- gaseous CoCp(CO)(SMe2): PBE0-D3(BJ) (remark: a ground state's spin is unsure) molecular dipole moment 2.76 D, orbital energy of the HOMO -5.10 eV, calculated HOMO-LUMO separation 4.64 eV, zero-point vibrational correction 449.8 kJ mol⁻¹, S°(298 K) 458 J/(mol K), harmonic wavenumber of the strongest infrared band 2041 cm^-1
- rutile TiO2 with 2 Ti replaced by Al and 1 oxygen vacancy in a supercell of 16 formula units, lowest arrangement found, (101) film clamped to the lattice of RuO2, space group P1, the ideal rutile cell's axes, single domain at 0 K and fixed strain: GGA-PBEsol (remark: the same calculation in r2SCAN+rVV10 missed its lab check; the rutile cell can't hold a distortion that may lower it; for one orientation of the dopants; seems to include a switch that may be irreversible; the cell is polar, so this may be a frozen ferroelectric's response; undoped rutile TiO2 comes out much too soft) ΔD/(ε0 ΔE) normal to the film between E = ±1 MV/cm 223, P_ind normal to the film (E = 1 MV/cm, stiffer sense) 14.58 μC/cm², electrostatic energy density stored at 1 MV/cm in the dielectrically stiffer direction along the film normal 5.47 J/cm³
- AlN(0001) (top-layer Al sites: 75% Al-NH2, 25% Al-NH3), etch step *Al + *NH2 + HF(g) + H2O(g) → *Al-F + H2O(g) + NH3(g) (HF turning NH2 into NH3, with H2O as the proton's relay), 1.00 nm² cell: rev-vdW-DF2//r2SCAN+rVV10 (remark: not checked against measurements; the polar slab has an unscreened field) activation barrier (from an intermediate) 1.61 eV, barrier height relative to the separated reactants 0.35 eV, reverse activation energy from an intermediate 0.44 eV
- gas-phase reaction SiMe3(OMe) + HF → SiMe3F + MeOH: ωB97M-V//PBE0-D3(BJ) (remark: not checked against measurements; the barrier from the reactants' complex may be much higher) ΔH^‡ at 298 K for one step, referenced to isolated reactants 65.9 kJ mol⁻¹, ΔG^‡ at 298 K, 1 bar for one step, referenced to isolated reactants 111 kJ mol⁻¹, ΔG^‡ at 500 K, 1 bar for one step, referenced to isolated reactants 142 kJ mol⁻¹, ΔG^‡ at 700 K, 1 bar for one step, referenced to isolated reactants 174 kJ mol⁻¹
- gas-phase dissociation GaMe2(NMe2)⁻ → GaMe2 + NMe2⁻: ωB97M-V//ωB97X-D3(BJ) (remark: not checked against measurements; the ion is at best metastable) 0 K dissociation energy 2.69 eV
- a-InGaZnO4 model prepared by cooling at 3 K/ps, O atom (bonded to 2 In and 1 Ga; to 2 In, 1 Ga and 1 Zn without the defect; 2.71 Å from the defect) at an O vacancy (charge 0; the missing O was bonded to 3 In and 1 Zn; nearest metals In at 1.4 Å, In at 2.0 Å, In at 2.7 Å, Zn at 2.7 Å and Ga at 3.1 Å): HSE06 on r2SCAN geometries (remark: such values missed their lab check; a learned potential made the glass; it may ionize in a larger cell) ¹⁷O quadrupole coupling constant (C_Q) 3.14 MHz
- clean Si(111)-2×2 with adatoms, band of the rock of PH2 bonded to Si (one mode per cell) at the reacting site after the step PH3(g) → PH2* + H* (at an adatom and the nearest rest atom (bare Si and bare Si)), 1.5 nm² cell: rev-vdW-DF2 (remark: not checked against measurements; the product may have lower forms) infrared intensity I⊥ (per cell, field perpendicular to the surface plane) 0.0 km/mol
- Mg-doped polar orthorhombic ZrO2 (Pca2₁) with Mg on 3.12% of cation sites and charge-compensating vacancies on 1.56% of O sites, (111) film at -3% biaxial strain, one quasi-random Zr31MgO63 cell: r2SCAN+rVV10 mean Bader charge on Mg atoms 1.76 e, mean Bader charge on Zr atoms 2.68 e, mean Bader charge on O atoms -1.35 e
- the reaction cyclo[CH(O)CHCHCHCHCH]* → cyclo[CCHCH(O)CHCHCH]* + H* on Ir(211): rev-vdW-DF2 d(C–H) at the transition state for the bond being cleaved 1.62 Å, imaginary frequency of the transition state (magnitude, rigid slab) 895 cm^-1, transition-state net Bader charge of the adsorbate -0.58 e, zero-point energy correction to the forward activation energy -0.19 eV
- V_O + 2 H near the a-Al2O3/a-InGaZn4O7 interface, 1.9 Å into the amorphous Al2O3 from interface 1: HSE (remark: one site in one model; a lower structure may be missing; the passivant doesn't stay bonded at the defect; its depth differs with its charge; not checked against measurements) defect passivation energy, H2 molecule reference, mid-gap Fermi level of amorphous InGaZn4O7 (negative = energy released) -2.09 eV
- In4AsP3 in No. 215, Zn at an interstitial site, an ordered alloy: HSE06 + a hydrogenic model with r2SCAN's band mass (remark: a lower state may be missing; this method missed its lab check) (+/2+) thermodynamic transition level above the valence band edge 1.12 eV, (+/2+) thermodynamic transition level below the conduction band edge 0.03 eV
- amorphous Al2O3 with 7.2 OH per nm², reaction HBpin → B(pin)* + H* (HBpin = pinacolborane), 1.11 nm² cell, gas at 10 Pa: transition-state theory on optB88-vdW//r2SCAN+rVV10 (remark: r2SCAN+rVV10 missed its lab check on sticking probabilities; includes a surface proton's move; one patch of a glass that a learned potential made; the product can fall back, so it assumes a further step that takes 1 s; the product is barely a minimum; the slab has a lower form; with estimated vibrations) log10(r_net / s⁻¹) per site at 150 °C, competing reactions neglected -7.8, log10(r_net / s⁻¹) per site at 250 °C, competing reactions neglected -8.8, log10(r_net / s⁻¹) per site at 350 °C, competing reactions neglected -9.7, log10(r_net / s⁻¹) per site at 450 °C, competing reactions neglected -10.4
- the gas-phase dissociative ionization e⁻ + SeHCl → SeH⁺ + Cl + 2 e⁻: r2SCAN-D4//ωB97X-D3(BJ) (remark: not checked against measurements) thermodynamic energy threshold E_thr at 0 K 12.35 eV
- methylated a-SiO2 representing SiOCH, with surface densities of 2.8 nm⁻² for Si-CH3 and 1.4 nm⁻² for OH, inhibitor layer of butylamine (bound by BuNH2 + OH* → C4H10N* + H2O), 1.45 nm² cell: rev-vdW-DF2//r2SCAN+rVV10 (remark: r2SCAN+rVV10 missed its lab check on layers' densities and losses; another form might fill its gaps; one patch of a glass that a learned potential made; the slab may have a lower form; this layer may not form) θ_sat, until sites run out or further molecules gain over 0.6 eV less than the first 0.7 molecules per nm²
- Cu2O(100) with a bridging OH density of 5.6 nm⁻², as a model of the native oxide on Cu, dicarbonyl(methylcyclopentadienyl)(nitrosyl)molybdenum adsorbed, 1.43 nm² cell: r2SCAN+rVV10 adsorption-induced dipole moment per cell, positive if its positive end points away from the surface 0.13 e Å, zero-point energy (ZPE) contribution to the adsorption energy 0.02 eV, adsorption entropy ΔS_ads at 250 °C and 1 bar, harmonic approximation -193 J/(mol K)
- non-crystalline In–Ga–Zn oxide with [In]:[Ga]:[Zn] = 4:2:3, In atom (neighbours O at 2.09, 2.09, 2.12, 2.17 and 2.20 Å; nearest metal In at 3.05 Å; 2.41 Å from the defect) at interstitial H (charge +1; as a hydroxyl; nearest metals Zn at 2.4 Å, In at 2.4 Å, In at 2.7 Å, In at 2.8 Å and In at 3.0 Å): HSE06 ΔSCF on r2SCAN geometries (remark: not checked against measurements; a learned potential made the glass; without the cell's charged background, about 0.2 eV higher per unit of positive charge) In 3d core-level shift (CLS) from the mean In binding energy in the pristine film -0.24 eV